First-principles data

compound  symmetry  system  method  remark  surface energy [J/m²]
NbMo4  I4/m  (101) surface, 8.6 Å film  rev-vdW-DF2  doubtful: it includes the strain energy of another functional's geometry  3.35
Ti3Te4  C2/m  (110) surface, 10.7 Å film  r2SCAN+SOC  doubtful: it includes the strain energy of another functional's geometry  0.65
WC-type ZrSe (11-20)  -  5.3 Å thick  PET-OMat-S (machine-learned potential)  -  1.04
hexagonal ZrO  P-62m  (10-10) surface, 16.7 Å film  HISS  doubtful: it includes the strain energy of another functional's geometry  2.71
hexagonal La3RuIn (10-10)  P63/mmc  13.0 Å thick  BLYP  doubtful: it includes the strain energy of another functional's geometry  0.48
orthorhombic Fe2Co (001)  Fmmm  17.8 Å thick  r2SCAN meta-GGA  doubtful: it includes the strain energy of another functional's geometry  2.66
tetragonal Na2LiPSe4 (100)  I-4  14.2 Å thick  GGA-PBEsol  -  0.22
YbPtGe  Pnma  (001) surface, 7.4 Å film  GGA-PBEsol  -  1.52
hexagonal Ba2Ga3Si (11-20)  P-6m2  6.5 Å thick  GGA-PBEsol  -  0.84
tetragonal RhCo4Al5 (110)  P4/mmm  8.1 Å thick  PET-OMat-S (machine-learned potential)  -  1.99
orthorhombic HgZnTe2 (100)  Pna21  11.5 Å thick  r2SCAN+SOC  doubtful: it includes the strain energy of another functional's geometry  0.19
Rh3Pt  P4/mmm  (110) surface, 3.8 Å film  GGA-PBEsol  -  2.63
orthorhombic HfNiSi3 (010)  Cmmm  10.1 Å thick  DFT-LDA  doubtful: it includes the strain energy of another functional's geometry  2.10
orthorhombic MnFe4 (010)  Fmmm  3.9 Å thick  AM05  doubtful: it includes the strain energy of another functional's geometry  3.12
rhombohedral La2BiS (10-10)  R-3m  7.6 Å thick  PET-OMat-S (machine-learned potential)  -  0.81
orthorhombic ScZnSn (010)  Pnma  4.3 Å thick  MACE-MPA-0 (machine-learned potential)  -  0.81